gamma-copper(I) iodide [F-43m, No. 216] / r²SCAN+D3 / density 5.91 g/cm³ [observed: density = 5.71 g/cm³ (marshite, sphalerite type, 299 K, X-ray diffraction)]
scandium tantalate [I-4m2, No. 119] / an optimally tuned hybrid with spin-orbit coupling / calculated band gap 4.98 eV
KLi2As [R-3m, No. 166] / r²SCAN+rVV10 / volume 23.2 Å³/atom
Y2Ga3 [Immm, No. 71] / GGA-PBE / volume 22.0 Å³/atom